## Y2BiO2 in I4/mmm
DFT-PBEsol results
volumetric mass density: 7.08 g/cm^3
formation energy with respect to competing phases: -80 meV/atom
density of states at the Fermi energy: 0.12 per eV per atom